Calculated properties

We ran transition-state theory on optB88-vdW//r2SCAN+rVV10 (no better than guessing on published processes) on the initial uptake of tricarbonyl(trimethylenemethane)ruthenium after the inhibitor trichloro(propyl)silane (100 Pa; a layer with a one-molecule gap in each cell wherever it stays) on bare TiN(100) versus amorphous SiO2 with 4.1 OH per nm² (precursor at 10 Pa) (remark: r2SCAN+rVV10 missed its lab check on sticking probabilities; first steps on ideal surfaces, not a film's selectivity; one patch of a glass that a learned potential made; the limits are for a further step that takes 1 s or no time; the reference surface relaxed to a lower form; the slab has a lower form; this approach missed its lab check on selectivity; uptake on TiN(100) is rough) and found that its lower-bound log₁₀ uptake-rate ratio, TiN(100)/SiO₂, at 150 °C is -2.4, its lower-bound log₁₀ uptake-rate ratio, TiN(100)/SiO₂, at 250 °C is -4.4, its lower-bound log₁₀ uptake-rate ratio, TiN(100)/SiO₂, at 350 °C is -5.6, its log10 of the TiN(100)/SiO₂ uptake rate ratio, upper limit, at 150 °C is 4.6, its log10 of the TiN(100)/SiO₂ uptake rate ratio, upper limit, at 250 °C is 3.7 and its log10 of the TiN(100)/SiO₂ uptake rate ratio, upper limit, at 350 °C is 5.0.